* OH-terminated α-cristobalite SiO2(101) with 4.9 OH nm⁻² as single silanols, reaction O-SiH2(NEt2)* + N2H4 → O-SiH2(NHNH2)* + HNEt2 (co-reactant's ligand exchange; following O-H* + SiH2(NEt2)2 → O-SiH2(NEt2)* + HNEt2; the grafted Si is bonded to one O of the surface), 1.63 nm² cell: RPBE//r²SCAN+rVV10 (remark: not checked against measurements) reactant Ead (negative for exothermic adsorption) -0.36 eV, ΔE from infinitely separated reactants to infinitely separated products -0.17 eV, ΔE from infinitely separated reactants to infinitely separated products for the best of the sites tested -0.54 eV